Simulation summary

Calculations on interstitial He in GeSi5N8 (P-1) with r²SCAN yield an Eb of one added He atom of -0.41 eV, a volume change on inserting one He atom of 0.7 Å³ and a change in total magnetization of the cell upon insertion of one He atom of 0.00 μB. Calculations on a He interstitial defect in orthorhombic Y5Ni10Cu2 (Imm2) with PBEsol yield an Eb of one added He atom of -0.92 eV, a volume change on inserting one He atom of 2.3 Å³ and a change in total magnetization of the cell upon insertion of one He atom of 0.00 μB. With r²SCAN, we obtain for a He interstitial defect in hexagonal Hf2TaAlC2 (P6_3/mmc) (remark: in a cell of 36 atoms) an Eb of one added He atom of -1.72 eV and a volume change on inserting one He atom of 3.8 Å³. Calculations on a He interstitial defect in MgZn2-type HfAl2 with r²SCAN yield an Eb of one added He atom of -3.68 eV, a volume change on inserting one He atom of 8.3 Å³ and a change in total magnetization of the cell upon insertion of one He atom of 0.00 μB. Calculations on a He interstitial defect in trigonal NaCe2Y5Th2N10 (P3m1) with r²SCAN yield an Eb of one added He atom of -0.51 eV, a volume change on inserting one He atom of 2.7 Å³ and a change in total magnetization of the cell upon insertion of one He atom of 0.00 μB. With r²SCAN, we obtain for a He interstitial defect in monoclinic hafnium pyroarsenate (C2) (remark: in a cell of 20 atoms) an Eb of one added He atom of -0.31 eV and a volume change on inserting one He atom of 3.5 Å³. Calculations on a He interstitial defect in orthorhombic RbTi3TaSi6As2 (Amm2) with r²SCAN yield an Eb of one added He atom of -0.79 eV, a volume change on inserting one He atom of 6.1 Å³ and a change in total magnetization of the cell upon insertion of one He atom of 0.00 μB. Calculations on a He interstitial defect in trigonal Mg4Al15Si13N35 (P3m1) with r²SCAN yield an Eb of one added He atom of -0.02 eV, a volume change on inserting one He atom of 0.2 Å³ and a change in total magnetization of the cell upon insertion of one He atom of 0.00 μB. With r²SCAN, we obtain for a He interstitial defect in tetragonal NaPaPd6 (P4/mmm) an Eb of one added He atom of -2.15 eV, a volume change on inserting one He atom of 10.3 Å³ and a change in total magnetization of the cell upon insertion of one He atom of 0.00 μB. With r²SCAN, we obtain for interstitial He in α-quartz SiO2 (P3221) an Eb of one added He atom of -0.43 eV, a volume change on inserting one He atom of 7.0 Å³ and a change in total magnetization of the cell upon insertion of one He atom of 0.00 μB. Calculations on a He interstitial defect in cubic Rh4Hf3Te4 (P-43m) with r²SCAN (remark: in a cell of 22 atoms) yield an Eb of one added He atom of -0.42 eV and a volume change on inserting one He atom of 2.2 Å³. With r²SCAN, we obtain for a He interstitial defect in orthorhombic HfNiP (Pnma) an Eb of one added He atom of -3.92 eV, a volume change on inserting one He atom of 7.1 Å³ and a change in total magnetization of the cell upon insertion of one He atom of 0.00 μB. Calculations on a He interstitial defect in trigonal Ta10Ge6Si (P-31m) with r²SCAN (remark: in a cell of 17 atoms) yield an Eb of one added He atom of -3.33 eV and a volume change on inserting one He atom of 5.6 Å³. Calculations on a He interstitial defect in monoclinic Zr9N11 (P2/m) with r²SCAN yield an Eb of one added He atom of -0.29 eV, a volume change on inserting one He atom of 3.4 Å³ and a change in total magnetization of the cell upon insertion of one He atom of 0.00 μB. With r²SCAN, we obtain for a He interstitial defect in trigonal Ta5Sn2C4 (P-3m1) an Eb of one added He atom of -0.34 eV, a volume change on inserting one He atom of 65.4 Å³ and a change in total magnetization of the cell upon insertion of one He atom of 0.00 μB. Calculations on interstitial He in ZrIrSb (F-43m) with r²SCAN (remark: in a cell of 12 atoms) yield an Eb of one added He atom of -0.97 eV and a volume change on inserting one He atom of 2.5 Å³.